With r2SCAN, we obtain for a (11-20) slab of rhombohedral CuSr2Si (R3m, No. 160) (slab thickness = 4.2 Å) a density of states within about 0.2 eV of the Fermi energy of 0.633 states/eV per atom.
Calculations on a (100) slab of tetragonal Sc5PSe4 (I4/m, No. 87) (slab thickness = 17.0 Å) with PBEsol yield an E_vac − EF of 3.06 eV.
Calculations on In_Tl in cubic PdTlF3 (Pm-3m, No. 221) (on 1 of 8 sublattice sites) with r²SCAN+SOC yield a density of states within about 0.4 eV of the Fermi energy of 0.281 states/eV per atom.
Calculations on a (110) slab of tetragonal Al4Y5La (P4/mmm, No. 123) (slab thickness = 7.5 Å) with PBEsol yield a theoretical band gap of 0.00 eV.
With HSEsol, we obtain for a (010) slab of monoclinic Ga2In2BAs5 (Cm, No. 8) (slab thickness = 7.9 Å) a theoretical band gap of 1.46 eV.
Calculations on a (001) slab of orthorhombic calcium metaplumbate (slab thickness = 5.7 Å) with HSE06 yield a theoretical band gap of 2.26 eV.
With WC, we obtain for a (110) slab of tetragonal Pd4HfMg3 (P4/mmm, No. 123) (slab thickness = 11.5 Å) an E_vac − EF of 3.85 eV.
Calculations on neutral v_Ti (site 2 of 2) in rhombohedral AlTi2N (R3m, No. 160) (28-atom supercell, referenced to the pure elements) with SevenNet-l3i5 (machine-learned potential) yield an energy of formation of 2.83 eV.
Calculations on orthorhombic Bi4PbAlSr2 (Pmma, No. 51) with MACE-MPA-0 (machine-learned potential) yield an E_form of -0.37 eV/atom.
Calculations on a (10-11) slab of rhombohedral Ni7Ta6 (R-3m, No. 166) (slab thickness = 8.2 Å) with PBEsol yield a density of states within about 0.2 eV of the Fermi energy of 1.059 states/eV per atom.
Calculations on rhombohedral CrInSr3O6 (R-3c, No. 167) with TM (remark: not the ground state) yield a highest spin moment of any atom of 2.724 Bohr magnetons.
With LDA, we obtain for neutral Se_i in tetragonal Co5Se8 (I-4m2, No. 119) (supercell size: 26 atoms, chemical potential limit: Co-rich) (remark: doubtful: it includes the strain energy of another functional's geometry) an energy of formation of 1.97 eV.